W3MoSi8 in Cmmm, +2.4% biaxial strain in the (010) plane / r2SCAN meta-GGA / longest distance from Si to its first shell of neighbours 2.677 Å / strain normal to the (010) plane -0.727 %
In₂ZrSe₃ in P2₁/m / r2SCAN meta-GGA / calculated band gap 0.0 eV
SrNa₂S₂ in I4/mmm / PET-OMAD-S (machine-learned potential) / volume 22 Å³ per atom
Pt₃SSe₅ in P31m, +1% [112̄0] uniaxial strain / vdW-DF3-opt1 / volume 20 Å³ per atom
Fe₅GaAl₄ in P4/mmm / SevenNet-l3i5 (machine-learned potential) / elastic constant C44 130.2 GPa / Poisson's ratio (Hill average) 0.292 / longitudinal speed of sound in a polycrystal 6.829 km/s / transverse speed of sound in a polycrystal 3.699 km/s / elastic Debye temperature 538.2 K
Mg₂Y₃Sn in P3̄m1 / MGGAC / density of states within about 0.2 eV of the Fermi level 0.473 states/eV per atom
PaAsSe in P4/nmm / MACE-MPA-0 (machine-learned potential) / shear modulus (Hill average) 43.88 GPa / Young's modulus (Hill average) 113.8 GPa / elastic constant C11 135.7 GPa / elastic constant C12 88.64 GPa / elastic constant C13 62.91 GPa / elastic constant C33 142.5 GPa
Ti₆C₃N₂ in C2/m / HSE06 hybrid DFT / calculated band gap 0.0 eV
Co₃Au₃Sn₂ in Pm, -1% [010] uniaxial strain / GGA-PBEsol / longest distance from Co to its first shell of neighbours 3.436 Å / mean transverse strain 0.536 %
In₂Ga₂GeO₈ in C2/m, (001) in-plane biaxial strain of -3% / MACE-MPA-0 (machine-learned potential) / energy relative to the unstrained cell 18.17 meV/atom / mean in-plane stress, positive in tension -7.460 GPa
Sr₂La₂ZnW₂O₁₂ in R3̄ / r2SCAN meta-GGA / volume 13 Å³ per atom
Bi₅CN₄ in I4/m / PET-OMAD-S (machine-learned potential) / volume 17 Å³ per atom
W₃VS₈ in P6̄m2 / r2SCAN+D3(BJ) / volume 18 Å³ per atom
LaCuGe in P-6m2, +0.75% biaxial strain in the (0001) plane / vdW-DF3-opt1 / lowest optical phonon at the zone centre (negative if imaginary) 97.08 cm⁻¹
Ca₂NiPdO₆ in R3̄, ordered, space group R3̄, 100% unlike pairs / r2SCAN meta-GGA / energy of formation -1.7 eV per atom
GeH₃BCl₅NSi in P2₁/m / HSE06+D3 / calculated band gap 6.4 eV
TiTe3 in P4/mmm, +2% biaxial strain in the (110) plane / HSE06 hybrid DFT / net moment 0.4 μB per atom
Mn3Fe3PdNi in Cmcm / GGA-PBEsol / net moment 2.0 μB per atom
LaGa₂Si₂ in P3̄m1 / optB88-vdW / calculated band gap 0.0 eV
Cs4Ag2AsP in Amm2 / vdW-DF-cx (remark: doubtful: it includes the strain energy of another functional's geometry) / energy of formation -0.4 eV per atom
HfRuRhIn in P4̄3m, ε_biax = +3% in the (111) plane, all other strains zero / GGA-PBEsol / calculated band gap 0.0 eV
Fe₂Sb₃ in R3̄c / HSE06 hybrid DFT / density of states within about 0.2 eV of the Fermi level 0.296 states/eV per atom / spin polarisation near the Fermi level 16.16 % / largest spin moment on one atom 3.066 μB
WAl₅ in R32 / TM / energy of formation -0.2 eV per atom
Ag₂ZrCl₆ in R3̄ / r2SCAN+D3(BJ) / calculated smallest direct gap 3.055 eV
Si₇Ge₂Sn₅ in R3m, under an applied pressure of 4 GPa / r2SCAN meta-GGA / lattice constant a 4.086 Å / lattice constant c 70.16 Å / density 4.593 g/cm³ / mean distance to the nearest neighbour 2.438 Å / shortest distance from Si to its first shell of neighbours 2.310 Å / longest distance from Si to its first shell of neighbours 2.550 Å
K4NiPdS4 in C2/m / HSE06 hybrid DFT / shortest distance from Pd to its first shell of neighbours 2.368 Å / longest distance from Pd to its first shell of neighbours 2.368 Å
MnCoGa in I4mm / HSE06 hybrid DFT / density of states within about 0.2 eV of the Fermi level 0.232 states/eV per atom / spin polarisation near the Fermi level -3.21 % / largest spin moment on one atom 3.982 μB
PbSiCSn in Pmm2 / r2SCAN meta-GGA / volume 22 Å³ per atom
PdPtNi₂Si₄ in P1, ordered, space group P1, 67% unlike pairs / MACE-MPA-0 (machine-learned potential) / energy of formation -0.6 eV per atom
InGaMgO4 in R3m / DFT-LDA (remark: doubtful) / hole mass (harmonic mean over directions) 2.398 m_e
2H-MoTe₂, (112̄0) in-plane biaxial strain of +0.75% / r2SCAN+rVV10 / strain normal to the (11-20) plane -0.243 %
In₃Ga₂P₂Sb₃ in R3m / PET-OMat-S (machine-learned potential) / shear modulus (Hill average) 22.56 GPa / Young's modulus (Hill average) 57.78 GPa / elastic constant C11 72.89 GPa / elastic constant C12 28.65 GPa / elastic constant C13 25.35 GPa / elastic constant C33 91.82 GPa